Computed values

We ran rev-vdW-DF2 on the dissociation step *Mo(PF)F → *MoF + *PF on the (110) facet of Mo (remark: this method missed its lab check) and found that its forward barrier E_a,fwd, referenced to the adsorbed reactant is 0.88 eV.

When Ni on Ga's site in beta-Ga2O3 in C2/m (charge -1, spin 1, on the Ga site with 6 O at a mean 2.00 Å, about Cs symmetry, nucleus: O with 3 Ga at 1.84 to 2.03 Å and 1 Ni at 2.13 Å, 2.13 Å from the atom with the most spin, mean of 2 alike) is calculated with PBEsol on HSE06 geometries, the isotropic ¹⁷O HFCC is -21.6 MHz, the uniaxial hyperfine constant b of the oxygen-17 nucleus (A∥ = a + 2b) is -5.20 MHz, the ¹⁷O quadrupolar coupling constant C_Q is -2.86 MHz and the spin density integrated over the atom's Voronoi cell is 0.056 electrons.

We ran HSE06 hybrid DFT on O at an interstitial site in amorphous Ga-Zn oxide (Ga:Zn = 1:1 at. ratio) (site with a peroxo group for q = 0, binding Ga (1.88 Å) and Zn (1.99 Å) through one O, and two Zn (1.98, 1.98 Å) through the other) (remark: a learned potential made the glass; not checked against measurements, and a related check on crystals missed; a single hole may be bound too weakly; one site in one model) and found that its effective U of the defect is -0.71 eV.

When a Ga atom (bonded to 5 O; 3.09 Å from the defect) at an O vacancy holding one H (charge -1; as H on metal; the missing O was bonded to 2 In and 1 Zn; nearest metals In at 1.6 Å, In at 1.8 Å, Zn at 2.2 Å, Zn at 2.6 Å and In at 3.4 Å) in low-density a-InGaZnO4 model with ρ = 5.24 g·cm⁻³ is calculated with r2SCAN meta-GGA (remark: such values missed their lab check; a learned potential made the glass; metals trap two of the electrons, and in HSE06 such forms are almost never as stable as charge +1), the gallium-71 quadrupolar coupling C_Q is 12.4 MHz and the asymmetry parameter η of the electric field gradient tensor is 0.80.

We ran r²SCAN+rVV10 on single Fe atom on free-standing monolayer 1H-WSe2 with a V_WSe3 vacancy complex (one W and three neighbouring Se, cut from the upper face) (at its adsorption site for approach from above) (remark: this method missed its lab check) and found that its signed height from the midplane of the layer, positive above is 0.20 angstrom.

We ran scalar-relativistic r²SCAN on an isolated pair of neutral Sc and Mn atoms (lowest electronic state found, relative to the separate atoms) (remark: not checked against measurements) and found that its interaction energy at a separation of 0.5 Å is 996.3 eV, its interaction energy at a separation of 0.6 Å is 528.8 eV, its interaction energy at a separation of 0.7 Å is 283.2 eV, its interaction energy at a separation of 0.8 Å is 159.2 eV, its interaction energy at a separation of 0.9 Å is 92.75 eV and its interaction energy at a separation of 1 Å is 55.13 eV.

We ran B3LYP-D4/C-PCM with no outer waters on the [Y(NH2OH)(H2O)7]³⁺ complex in water (square antiprismatic, singlet, ligand bound by 1 O on N, protonated at amine N; ligand, in any protonation state: hydroxylamine) and found that its bond length from Y to the ligand's O on N is 2.262 Å, its shortest Y–OH2 bond length is 2.398 angstrom and its d_max(Y–OH2) is 2.470 angstrom.

When the reaction SiH3Me → SiH2Me* + H* (SiH3Me = methylsilane) on OH-terminated amorphous HfO2 (6.7 OH nm⁻²) (1.19 nm² surface unit cell, gas-phase pressure of 10 Pa) is calculated with transition-state theory on optB88-vdW//r²SCAN+rVV10 (remark: r2SCAN+rVV10 missed its lab check on sticking probabilities; one patch of a glass that a learned potential made; with estimated vibrations), the log10[k(250 °C)/s⁻¹] for the adsorbed precursor state reacting is 2.4.

When an In atom (with a share of the trapped electrons; neighbours O at 2.24, 2.30, 2.51 and 2.54 Å; nearest metal Ga at 3.23 Å; 3.88 Å from the defect) at interstitial H (charge -1; as a hydroxyl; nearest metals Ga at 2.4 Å, In at 2.6 Å, In at 2.7 Å, Ga at 2.8 Å and Ga at 2.9 Å) in amorphous In-Ga oxide (In:Ga = 1:1) is calculated with r2SCAN meta-GGA (remark: such values missed their lab check, which had only other elements; a learned potential made the glass; the structure isn't a minimum in HSE06; metals trap two of the electrons, and in HSE06 such forms are almost never as stable as charge +1; includes a lasting rearrangement of the glass; the sign means little, as η is near 1), the ¹¹⁵In nuclear quadrupole coupling constant (C_Q) is 285 MHz and the asymmetry parameter η of the electric field gradient tensor is 0.85.

When an O atom (bonded to 2 In and 1 Ga; 2.94 Å from the defect) at interstitial H (charge +1; as a hydroxyl; nearest metals In at 2.5 Å, In at 2.7 Å, In at 2.7 Å, In at 2.9 Å and In at 3.2 Å) in In-Ga-O in the amorphous phase (In:Ga at. ratio 3:1) is calculated with r2SCAN meta-GGA (remark: such values missed their lab check; a learned potential made the glass), the C_Q (e²qQ/h) of ¹⁷O is 5.53 MHz and the asymmetry parameter η of the electric field gradient tensor is 0.42.

When the polar Pca2₁ phase of Hf0.5Zr0.5O2 with 12.5 cat.% Sb and compensating vacancies on 3.12% of O sites (all stresses relaxed to zero, one SQS model Hf14Zr14Sb4O62, homogeneous (not domain-wall) switching with polar and spacer layers swapped) is calculated with r²SCAN+rVV10, the volume per cation at the transition state is 34.36 Å3 and the calculated band gap (at the transition state) is 2.60 eV.

We ran ωB97X-D3(BJ) on gaseous AlCl2(NHtBu)⁻ (doublet, anion of: (tert-butylamido)dichloroaluminium) and found that its Al partial atomic charge (Hirshfeld) is 0.13 e, its minimum Hirshfeld atomic charge q(Cl) is -0.38 e, its Hirshfeld charge of the most positive chlorine atom is -0.37 e, its Hirshfeld charge on the tert-butylamido ligand is -0.39 e, its Hirshfeld spin population on the Al atom is 0.74 and its lowest Hirshfeld spin population among the chlorine atoms is 0.07.

When Ga-substituted Pbca Hf0.5Zr0.5O2 (antipolar orthorhombic), Ga/(all cations) = 6.25%, compensating O vacancy site fraction = 1.56% (lattice-matched to the polar phase's (111) plane under +1% biaxial strain, own minimum-energy orientation, cation disorder from a single Hf15Zr15Ga2O63 SQS) is calculated with r²SCAN+rVV10 (remark: not checked against measurements), the pseudocubic lattice parameter, shortest axis is 5.023 angstrom, the second-longest pseudocubic lattice parameter is 5.085 angstrom and the largest pseudocubic lattice parameter is 5.243 angstrom.

When an isolated pair of neutral Pd and Cs atoms (lowest electronic state found, relative to the separate atoms) is calculated with scalar-relativistic MP2 (remark: not checked against measurements; less sure, as one determinant describes the pair poorly), the interaction energy at a separation of 0.7 Å is 1140.6 eV and the interaction energy at a separation of 0.8 Å is 705.5 eV.

When the reaction Si-O + H2O → Si-OH + H-O of one molecule with one Si-O bond in a-MgSiO3 (at one 1.6 Å bond picked for a low transition state, with the attacked Si bonded to 4 O, and the leaving O to 1 Si and 3 Mg at angles of 116°, 118° and 139° to the bond, in the product) is calculated with r²SCAN+rVV10 (remark: a learned potential made the glass; other bonds change too; the attacked bond doesn't fully break), the internuclear distance r between the attacked silicon and the leaving oxygen is 1.68 angstrom, the Si–O distance (attacked atom to the molecule's O) is 1.89 angstrom, the distance between the O of the molecule and the transferred H is 2.54 angstrom and the distance between the leaving-group oxygen and the transferring hydrogen is 1.06 angstrom.

We ran transition-state theory with Eckart tunneling on PBE0-D3(BJ)//ωB97X-D3(BJ) on the gas-phase reaction HCl + cyclo[CH2SiH2CH2SiH2] → CH3SiH2CH2SiH2Cl (second reactant: a molecular model of a carbosilane ring of two Si; surface modeled: a low-k organosilicate) (remark: not checked against measurements) and found that its log₁₀ of the rate coefficient in cm³ molecule⁻¹ s⁻¹ at 100 °C in the high-pressure limit is -26.7, its log₁₀ of the rate coefficient in cm³ molecule⁻¹ s⁻¹ at 200 °C in the high-pressure limit is -23.7, its log₁₀ of the rate coefficient in cm³ molecule⁻¹ s⁻¹ at 300 °C in the high-pressure limit is -21.7 and its log₁₀ of the rate coefficient in cm³ molecule⁻¹ s⁻¹ at 400 °C in the high-pressure limit is -20.3.

We ran DD-PBE0 on a V_O filled by two H in amorphous In-Ga-O, In:Ga = 1:5 (average over sites) (remark: a learned potential made the glass; not checked against measurements) and found that its lowest saddle-point energy relative to the initial site for one H hop between metals, q = 0 is 1.01 eV, its lowest single-step barrier from two metal-bound H atoms to one metal-bound H and a hydroxyl in charge state 0 is 1.30 eV and its minimum activation barrier for one-step recombination of two metal-bound H into H2 at charge 0 is 1.62 eV.

When heavily Zr-doped In2O3 (Ia-3) with 3.12% substitution on the In sublattice (9.5×10²⁰ cm⁻³) (periodic array of neutral dopants, site beside 6 O, at the undoped r2SCAN lattice, site symmetry 2) is calculated with r2SCAN meta-GGA (remark: not checked against measurements; another form is close in energy, and other methods may prefer it), the interatomic distance from Zr averaged over its first nearest neighbors (1NN) is 2.121 angstrom, the shortest distance from Zr to an atom in its first coordination shell is 2.069 angstrom, the largest first-shell Zr–neighbor separation is 2.199 angstrom, the deviation of the zirconium position from the ideal site is 0.01 angstrom, the average first-nearest-neighbor (1NN) distance at the host site prior to substitution is 2.189 angstrom and the mean Δa/a_0 (free cell) is 0.148 %.

When the asymmetric 24.2° tilt grain boundary about [0001], (8 -9 1 0)/(2 -1 -1 0) in hcp Ru is calculated with r2SCAN meta-GGA, the radius of the largest empty sphere, measured to the nearest nucleus is 2.18 angstrom.

When Co_W in free-standing monolayer 2H-WS2 is calculated with HSE06 hybrid DFT (remark: a hybrid suits the metal reservoir poorly; a lower bound, as the guest's own compounds aren't counted; not checked against measurements), the formation enthalpy of the neutral defect, ΔH_f(q = 0), W-rich, Co chemical potential set by hcp Co is 4.09 eV and the formation enthalpy of the neutral defect, ΔH_f(q = 0), S-rich, Co chemical potential set by hcp Co is 1.34 eV.

When the recoil ejection of C from the surface of bare 4H-SiC(11-20) (single trajectory, topmost C bonded to 3 Si atoms of the slab and given 10.97 eV of kinetic energy along the outward normal, 1.07 nm² supercell, T = 0 K) is calculated with r²SCAN molecular dynamics, the potential energy change at 4.13 fs is 1.18 eV, the potential energy change at 8.68 fs is 3.56 eV, the potential energy change at 13.15 fs is 5.57 eV, the potential energy change at 19.85 fs is 6.99 eV, the potential energy change at 27.96 fs is 7.66 eV and the potential energy change at 39.42 fs is 8.61 eV.

When an adlayer of CN on Co/Si-terminated CoSi(100) (1.17 nm² cell) is calculated with r²SCAN+rVV10//rev-vdW-DF2 (remark: not checked against measurements; the surface itself rearranges; at best metastable in rev-vdW-DF2; lies above a mixture of thinner and denser layers in rev-vdW-DF2; the slab's lower magnetic state isn't used), the integral formation energy per adsorbate at 10.2 nm⁻² coverage, vs. CH4(g), NH3(g) and H2(g) is 3.18 eV.

We ran detailed balance with unit sticking on optB88-vdW//rev-vdW-DF2 on Hacac adsorbed on Sc/Si-terminated ScSi(010) (axes c < a < b) (Hacac: acetylacetone (enol)) (remark: the same calculation in rev-vdW-DF2 missed its lab check on binding energies; the program warned about an electronic state) and found that its common logarithm of the desorption rate coefficient k_des in s⁻¹ at 200 °C is -12.2, its common logarithm of the desorption rate coefficient k_des in s⁻¹ at 300 °C is -6.8 and its common logarithm of the desorption rate coefficient k_des in s⁻¹ at 400 °C is -3.1.

When an In atom (bonded to 5 O; to 6 O without the defect; 2.47 Å from the defect) at an O vacancy (charge +2; the missing O was bonded to 3 In and 1 Zn; nearest metals Zn at 2.1 Å, In at 2.5 Å, In at 2.8 Å, In at 2.9 Å and Zn at 3.2 Å) in amorphous mixed oxide of indium, gallium and zinc in the atomic proportions 5:1:3 is calculated with HSE06 on r²SCAN geometries (remark: such values missed their lab check, which had only other elements; a learned potential made the glass; includes a lasting rearrangement of the glass), the ¹¹⁵In nuclear quadrupole coupling constant (C_Q) is 227 MHz.